Simulation summary

* Nb2Se6Ti (No. 12): MS-PBEl density of states within about 0.2 eV of the Fermi level 0.554 states/eV per atom
* Se3V2 (No. 11), (010)-oriented surface, 8.2 Å thick film: PBEsol density of states within about 0.2 eV of the Fermi level 0.740 states/eV per atom
* RhCu4Zn5 (P4/mmm), (110) surface, 8.3 Å film: rev-vdW-DF2 density of states within about 0.2 eV of the Fermi level 0.389 states/eV per atom
* perovskite LaO3Ti (No. 62), (100)-oriented surface, 11.2 Å thick film: optPBE-vdW density of states within about 0.2 eV of the Fermi level 0.461 states/eV per atom
* GeNiSc (No. 62), (010)-oriented surface, 6.1 Å thick film: r2SCAN density of states within about 0.2 eV of the Fermi level 0.571 states/eV per atom
* fluorite O2Pa: HSE06 density of states within about 0.2 eV of the Fermi level 0.499 states/eV per atom, mean Fermi velocity 3.513 10⁵ m/s
* Nb2MoGa2 (P4/mbm), (101) surface, 9.3 Å film: r2SCAN density of states within about 0.2 eV of the Fermi level 0.613 states/eV per atom
* Mg2Au3Bi (P4/mmm), (101) surface, 9.5 Å film: r2SCAN+SOC density of states within about 0.2 eV of the Fermi level 0.415 states/eV per atom
* BaSr2Zn, film with its surfaces parallel to the (110) planes, ≈8-Å-thick layer with the outermost Ba substituted by K, indices in the ordered crystal's lattice basis: N12 density of states within about 0.2 eV of the Fermi level 1.161 states/eV per atom
* YZn2Ga (P63/mmc): PBEsol density of states within about 0.2 eV of the Fermi level 0.180 states/eV per atom, shear modulus (Hill average) 43.25 GPa, Young's modulus (Hill average) 110.2 GPa, elastic constant C11 141.7 GPa, elastic constant C12 74.48 GPa, elastic constant C13 48.91 GPa
* LuZn2 (No. 74): r2SCAN density of states within about 0.2 eV of the Fermi level 0.453 states/eV per atom
* C2PSbTi4 (No. 187), (11-20)-oriented surface, 6.3 Å thick film: PBEsol density of states within about 0.2 eV of the Fermi level 0.564 states/eV per atom
* LaScIn (P4/nmm): r2SCAN density of states within about 0.2 eV of the Fermi level 1.487 states/eV per atom
* BRu, film with its surfaces parallel to the (10-10) planes, approx. thickness 12 Å, Ga instead of the outermost B: WC density of states within about 0.2 eV of the Fermi level 0.481 states/eV per atom
* Au2Cu3 (No. 166), (0001)-oriented surface, 10.7 Å thick film: r2SCAN density of states within about 0.2 eV of the Fermi level 0.268 states/eV per atom
* NiPdSb2Sr (No. 129): TASK density of states within about 0.2 eV of the Fermi level 0.462 states/eV per atom
* D019 SnTi3 (No. 194), (10-10)-oriented surface, 5.1 Å thick film: HSEsol density of states within about 0.2 eV of the Fermi level 1.153 states/eV per atom
* GeZr (No. 63), (010)-oriented surface, 10.1 Å thick film: HSEsol+SOC density of states within about 0.2 eV of the Fermi level 0.494 states/eV per atom
* Nb2V3Mo2 (R-3m), (10-11) surface, 11.2 Å film: MVS density of states within about 0.2 eV of the Fermi level 1.013 states/eV per atom
* InNb5 (No. 123), (110)-oriented surface, 4.8 Å thick film: r2SCAN density of states within about 0.2 eV of the Fermi level 1.344 states/eV per atom
* LaPRh (No. 109), (110)-oriented surface, 5.8 Å thick film: MS-PBEl density of states within about 0.2 eV of the Fermi level 0.584 states/eV per atom
* ZrAu2Ga (Fm-3m): HISS (remark: doubtful) density of states within about 0.2 eV of the Fermi level 0.263 states/eV per atom, mean Fermi velocity 9.249 10⁵ m/s
* CuLaMgZn (No. 216): LDA density of states within about 0.2 eV of the Fermi level 0.510 states/eV per atom, mean Fermi velocity 4.344 10⁵ m/s
* TaPt3Ni (C2/c), (001) surface, 8.9 Å film: PBEsol density of states within about 0.2 eV of the Fermi level 1.024 states/eV per atom
* Ir2Ta (No. 65): PBEsol density of states within about 0.2 eV of the Fermi level 0.477 states/eV per atom, shear modulus (Hill average) 161.1 GPa, Young's modulus (Hill average) 416.3 GPa, Poisson's ratio (Hill average) 0.292, longitudinal speed of sound in a polycrystal 5.134 km/s, transverse speed of sound in a polycrystal 2.784 km/s
* AsLaNRu (No. 129), (100)-oriented surface, 8.1 Å thick film: r2SCAN density of states within about 0.2 eV of the Fermi level 0.316 states/eV per atom
* body-centered cubic V: HISS density of states within about 0.2 eV of the Fermi level 1.299 states/eV per atom, mean Fermi velocity 5.221 10⁵ m/s
* GeTiY (No. 139): r2SCAN+rVV10 density of states within about 0.2 eV of the Fermi level 0.448 states/eV per atom, spin polarisation near the Fermi level 38.03 %, largest spin moment on one atom 1.083 μB
* PtSe10Sn2V2 (No. 8), nanosheet, number of layers: 2: LDA (remark: not the ground state) density of states within about 0.2 eV of the Fermi level 0.546 states/eV per atom, spin polarisation near the Fermi level 58.75 %, largest spin moment on one atom 0.937 μB
* BrCoTe (No. 59): vdW-DF (remark: doubtful) density of states within about 0.2 eV of the Fermi level 0.471 states/eV per atom
* Nb2RuTa2 (No. 139), (110)-oriented surface, 6.8 Å thick film: PBEsol density of states within about 0.2 eV of the Fermi level 0.929 states/eV per atom
* PtRh, film with its surfaces parallel to the (10-11) planes, thickness ≈ 9 Å, indexed as {533} in the underlying cubic cell, Ni substituted for the outermost Pt: r2SCAN density of states within about 0.2 eV of the Fermi level 1.313 states/eV per atom, spin polarisation near the Fermi level -1.25 %, largest spin moment on one atom 1.100 μB